Computed values

At the r2SCAN with HSE06's shift level, amorphous Si₇C₃₇O₆H₅₀ (1.902 g/cc) (remark: a learned potential made the glass; this method failed a lab check: refractive index) shows a real part of the refractive index at 633 nm of 1.853.
According to r2SCAN with HSE06's shift, amorphous Ge₃₀Sb₂₁S₄₉ (remark: a learned potential made the glass; this method failed a lab check: Tauc gap, between like materials) has a calculated Tauc gap of 1.06 eV.